DFT results

MEAM (force field) predicts that rhombohedral PdNi6 in R-3m, no. 166 has an elastic tensor component C44 of 70.58 GPa, a Hill-averaged Poisson ratio of 0.310, a polycrystalline P-wave velocity of 5.636 km/s, a speed of sound (shear waves, polycrystal) of 2.960 km/s and a θ_D from elastic constants of 434.7 K.
PBEsol predicts that tetragonal Ta2AuAl in P4mm, no. 99 has an elastic tensor component C44 of 75.71 GPa.
PET-OMat-S (machine-learned potential) gives Sc3HfC2Sb2 in P3m1 an elastic tensor component C44 of 62.90 GPa, a Hill-averaged Poisson ratio of 0.247, a polycrystalline P-wave velocity of 5.358 km/s, a speed of sound (shear waves, polycrystal) of 3.104 km/s and a θ_D from elastic constants of 391.9 K.
PBEsol predicts that Ba3As2Bi in P-62m has an elastic tensor component C44 of 17.25 GPa, a Hill-averaged Poisson ratio of 0.310, a polycrystalline P-wave velocity of 3.073 km/s, a speed of sound (shear waves, polycrystal) of 1.613 km/s and a θ_D from elastic constants of 159.5 K.
SevenNet-l3i5 (machine-learned potential) predicts that tetragonal Ti4Ru5Ge in P4/mmm, no. 123 has an elastic tensor component C44 of 59.84 GPa, a Hill-averaged Poisson ratio of 0.381, a polycrystalline P-wave velocity of 6.246 km/s, a speed of sound (shear waves, polycrystal) of 2.735 km/s and a θ_D from elastic constants of 376.7 K.
r2SCAN predicts that trigonal ScAgTe2 in P-3m1, no. 164 has an elastic tensor component C44 of 16.89 GPa, a Hill-averaged Poisson ratio of 0.338, a polycrystalline P-wave velocity of 3.613 km/s, a speed of sound (shear waves, polycrystal) of 1.788 km/s and a θ_D from elastic constants of 200.4 K.
SevenNet-l3i5 (machine-learned potential) gives Ba2AuO2Br in R-3m an elastic tensor component C44 of 7.39 GPa, a Hill-averaged Poisson ratio of 0.368, a polycrystalline P-wave velocity of 3.049 km/s, a speed of sound (shear waves, polycrystal) of 1.392 km/s and a θ_D from elastic constants of 153.9 K.
PET-MAD-S 1.6+D3(BJ) (machine-learned potential) gives tetragonal GaAl4N5 in I-4, no. 82 an elastic tensor component C44 of 188.4 GPa, a Hill-averaged Poisson ratio of 0.233, an empirical Vickers hardness estimate of 19.43 GPa, a polycrystalline P-wave velocity of 9.720 km/s, a speed of sound (shear waves, polycrystal) of 5.739 km/s and a θ_D from elastic constants of 863.8 K.